Within PBEsol on r2SCAN+rVV10 geometries, a free-standing HfO2 slab (parent phase: monoclinic P21/c, orientation: (011), cation layers: 8) (37 Å² surface cell, 3 HF added to each of the top and bottom faces) (remark: not checked against measurements) is found to have a surface energy (mean of both faces, relative to the crystal and free HF at 0 K) of -0.9 J/m², an energy relative to the bulk monoclinic (P21/c) phase and free HF at 0 K of -250.7 meV per cation and an energy change from the bare film (per HF taken up, negative if favorable) of -1.936 eV.

Within r2SCAN+rVV10, a freestanding (010)-oriented ZrO2 thin film 4 cation layers thick, cut from the ferroelectric orthorhombic Pca2_1 phase (bulk P along [001], H2O surface density of 2 per 27 Å² on each of the two faces) (remark: this method missed its lab check; it may have no barrier to the lower form; only metastable) is found to have a surface energy (mean of both faces, relative to the crystal and free H2O at 0 K) of -0.1 J/m² and an energy change from the bare film (per H2O taken up, negative if favorable) of -1.843 eV.

a free-standing Hf0.5Zr0.5O2 slab (parent phase: monoclinic P21/c, orientation: (-111), cation layers: 5) (Hf/Zr alternating plane by plane, coverage of 4 added O (as peroxide) per 44 Å² on each face) was studied in PBEsol on r2SCAN+rVV10 geometries (remark: not checked against measurements), where its surface energy (mean of both faces, relative to the crystal and free O2 at 0 K) equals 1.9 J/m², its energy relative to the bulk monoclinic (P21/c) phase and free O2 at 0 K equals 509.6 meV per cation, its energy change from the bare film (per O added as a peroxide, taking up O2, negative if favorable) equals 0.501 eV and its magnitude of the difference between its faces' vacuum levels equals 0.02 eV.